DFT results

When a free-standing 1.24 nm thick (100) film of Nb3Al [Pm-3n] (9 atomic layers, both faces Al/Nb-terminated, 300 K, current along the less conductive in-plane <100> axis) is calculated with PBEsol on rescaled r2SCAN geometries (remark: not checked against measurements; functionals differ widely on its moments), the ballistic conductance per unit width for a Fermi level shift of -0.2 eV is 8.67 G₀/nm, the ballistic conductance per unit width for a Fermi level shift of -0.1 eV is 9.40 G₀/nm, the ballistic conductance per unit width for a Fermi level shift of +0.1 eV is 7.89 G₀/nm and the ballistic conductance per unit width for a Fermi level shift of +0.2 eV is 9.60 G₀/nm.
We ran RPBE on rescaled r2SCAN geometries on a free-standing 1.12 nm thick (100) film of TaC [Fm-3m] (5 atomic layers, 300 K, current along [001]) (remark: not checked against measurements) and found that its ballistic conductance per unit width for a Fermi level shift of -0.2 eV is 13.5 G₀/nm, its ballistic conductance per unit width for a Fermi level shift of -0.1 eV is 13.8 G₀/nm, its ballistic conductance per unit width for a Fermi level shift of +0.1 eV is 13.7 G₀/nm and its ballistic conductance per unit width for a Fermi level shift of +0.2 eV is 13.7 G₀/nm.
We ran RPBE on rescaled r2SCAN geometries on a free-standing 0.73 nm thick (001) film of HfSi2 [Cmcm] (4 atomic layers, 300 K, current along [1-10]) (remark: not checked against measurements) and found that its ballistic conductance per unit width for a Fermi level shift of -0.2 eV is 4.64 G₀/nm, its ballistic conductance per unit width for a Fermi level shift of -0.1 eV is 4.97 G₀/nm, its ballistic conductance per unit width for a Fermi level shift of +0.1 eV is 4.34 G₀/nm and its ballistic conductance per unit width for a Fermi level shift of +0.2 eV is 3.98 G₀/nm.
When a free-standing 1.4 nm thick (111) film of nickel [#225] (7-layer slab at 300 K, current in the [1-21] direction) is calculated with r2SCAN on rescaled PBEsol geometries (remark: not checked against measurements), the Sharvin conductance per unit width is 25.4 G₀/nm, the conductance per unit cross-section in the ballistic limit is 1.40 ×10¹⁵ S/m², the Sharvin conductance per unit area relative to the bulk value is 0.833, the CRTA conductivity divided by the bulk value at identical τ is 0.920 and the majority-spin ballistic conductance fraction G_maj/(G_maj + G_min) is 38 %.
When a free-standing 0.2 nm thick (11-20) film of Ni2Al3 intermetallic [#164] (conduction along [1-100] at 300 K, thickness of 1 atomic plane) is calculated with r²SCAN (remark: not checked against measurements), the Sharvin conductance per unit width is 3.09 G₀/nm, the conductance per unit cross-section in the ballistic limit is 1.20 ×10¹⁵ S/m², the Sharvin conductance per unit area relative to the bulk value is 2.08 and the CRTA conductivity divided by the bulk value at identical τ is 1.38.
When a free-standing 0.43 nm thick (111) film of rhodium aluminide [#221] (thickness 5 atomic layers, two Al-terminated surfaces, T = 300 K, I ∥ [1-21]) is calculated with PBEsol + non-self-consistent spin-orbit coupling on rescaled r2SCAN geometries (remark: not checked against measurements), the ballistic conductance per unit width for a Fermi level shift of -0.2 eV is 6.17 G₀/nm, the ballistic conductance per unit width for a Fermi level shift of -0.1 eV is 4.48 G₀/nm, the ballistic conductance per unit width for a Fermi level shift of +0.1 eV is 3.75 G₀/nm and the ballistic conductance per unit width for a Fermi level shift of +0.2 eV is 3.15 G₀/nm.
When a free-standing 0.43 nm thick (10-11) film of niobium disilicide [#180] (11 atomic planes, both surfaces truncated at the Si plane 0.67 Å above the next Si plane, current in the [11-2-3] direction at 300 K) is calculated with r²SCAN (remark: not checked against measurements; the relaxation wasn't fully converged; magnetic here, unlike the bulk, perhaps spuriously; functionals differ widely on its moments; very sensitive to the Fermi level), the ballistic conductance per unit width for a Fermi level shift of -0.2 eV is 2.09 G₀/nm, the ballistic conductance per unit width for a Fermi level shift of -0.1 eV is 1.29 G₀/nm, the ballistic conductance per unit width for a Fermi level shift of +0.1 eV is 1.83 G₀/nm and the ballistic conductance per unit width for a Fermi level shift of +0.2 eV is 1.98 G₀/nm.
When a free-standing 0.42 nm thick (110) film of Al3Zr [I4/mmm] (D023 structure, 3 atomic layers, both faces Al-terminated, 300 K, current along [1-1-1]) is calculated with PBEsol on rescaled r2SCAN geometries (remark: not checked against measurements; partly reconstructed from the ideal cut; very sensitive to the Fermi level), the ballistic conductance per unit width for a Fermi level shift of -0.2 eV is 2.63 G₀/nm, the ballistic conductance per unit width for a Fermi level shift of -0.1 eV is 2.28 G₀/nm, the ballistic conductance per unit width for a Fermi level shift of +0.1 eV is 1.69 G₀/nm and the ballistic conductance per unit width for a Fermi level shift of +0.2 eV is 1.64 G₀/nm.